According to r2SCAN+rVV10, CsK2As (space group Fm-3m) has a mass density of 3.47 g/cm3, an energy relative to competing phases of -14 meV atom⁻¹ and a cohesive energy (E_coh) of 1.90 eV per atom.
According to r2SCAN linear response, mean field, orthorhombic YFeO3 (space group Pnma) (transition: Néel) has a T_N^MFA (linear response) of 829 K.
According to r²SCAN, CeTcFeB₆ (space group Imm2, no. 44) has a bulk elastic modulus of 254 GPa.
At the r²SCAN level, Fe₃NiAs₄ (space group P2₁/m, no. 11) shows a mass density of 7.76 g/cm3, an energy relative to competing phases of 32 meV atom⁻¹, a cohesive energy (E_coh) of 3.90 eV per atom and a N(EF) of 0.24 per eV per atom.
At the PBE level, Li₂Mn₃V₂Cl₁₂ (space group C2/m, no. 12) shows a mass density of 2.81 g/cm3, an energy relative to competing phases of 49 meV atom⁻¹ and a cohesive energy (E_coh) of 3.52 eV per atom.
At the r2SCAN+rVV10 level, elpasolite Rb₂NaAlF₆ shows a V/N of 13.8 Å³/atom.
According to PBE, Mg2PtCuIn2 (space group F222) has a formation energy of -0.34 eV per atom.
At the r2SCAN+rVV10 level, BiScSe₃ (space group Pnma, no. 62) shows a bulk elastic modulus of 40 GPa.
At the r2SCAN+U level, Sr₇Ni₂O₁₂ (space group R32, no. 155) shows a net spin moment of 0.10 Bohr magnetons per atom.
According to r²SCAN, Co₂CuGe₂ (space group Pmma, no. 51) has a largest local moment of 0.76 Bohr magnetons, a Js of 0.16 T, an absolute value of the spin polarization at EF of 0.0 % and a FM stabilisation energy against the most favourable competing order of 8 meV per magnetic atom.
At the r²SCAN level, Heusler ScCo₂Ga shows a shear modulus G of 105 GPa and a Young's modulus E of 259 GPa.
At the r²SCAN level, Y2Zn3Bi4 (space group P63/mmc) shows a calculated band-gap energy of 0.00 eV.
According to PBE, La₂CH₂ (space group P3̄m1, no. 164) has a mass density of 5.49 g/cm3, a cohesive energy (E_coh) of 4.49 eV per atom and a N(EF) of 0.14 per eV per atom.
At the HSE06 level, MgI₂ (space group Pbcn, no. 60) shows a calculated Eg (direct) of 3.15 eV.
According to r2SCAN+U, MnFeTeO₆ (space group Pc, no. 7) has a mass density of 5.71 g/cm3.
According to PBE, KRhO₂ (space group R3̄m, no. 166) has a calculated Eg (direct) of 1.59 eV.